r2SCAN gives a Si dangling bond with three N back-bonds plus an added H atom near the interface between Si₃N₄ and GaN(11̄00) (depth in a-Si₃N₄ = 4.5 Å, relative to interface 1) (remark: one site in one model; one charge is only metastable; the glass itself may hold the carrier; a lower structure may be missing; involves a charge at which the stack's own anions bond to each other; the same calculation in HSE06 missed its lab check) a thermodynamic charge transition level ε(+2/0) referenced to the GaN valence band maximum of 0.33 eV.
TASK predicts that the V_Ga-H complex near the interface of Al₂O₃ on GaN(0001) (interface 1 (Al₂O₃ on Ga-polar GaN(0001)), 0.8 Å into the GaN) (remark: one site in one model; the same calculation in HSE06 missed its lab check) has a thermodynamic charge transition level ε(-1/-2) referenced to the GaN valence band maximum of 1.21 eV.
HSE06 predicts that an Al vacancy near the interface of Al₀.₂₅Ga₀.₇₅N strained in-plane to the GaN(0001) lattice (6.1 Å into the Al₀.₂₅Ga₀.₇₅N from interface 2, the N-face (0001̄) of GaN against Al₀.₂₅Ga₀.₇₅N, site bonded to 4 N) (remark: one site in one model; not converged with the cell's size; this method missed its lab check) has a thermodynamic charge transition level ε(-2/-3) referenced to the GaN valence band maximum of 2.05 eV, a distance below the GaN CBM of the Fermi level at which charge states -2 and -3 have equal formation energy of 1.16 eV, a thermodynamic charge transition level ε(-2/-3) referenced to the Al₀.₂₅Ga₀.₇₅N valence band maximum of 2.32 eV and a distance below the Al₀.₂₅Ga₀.₇₅N CBM of the Fermi level at which charge states -2 and -3 have equal formation energy of 1.39 eV.
HSE06 predicts that (V_O + H) near the interface of GaN(0001) with overlying Al₂SiO₅ (Al₂SiO₅/GaN interface #1 (Ga-polar, (0001)), 0.8 Å on the amorphous Al₂SiO₅ side) (remark: one site in one model; the passivant doesn't stay bonded at the defect; this method missed its lab check) has a thermodynamic charge transition level ε(+3/+1) referenced to the GaN valence band maximum of 1.88 eV.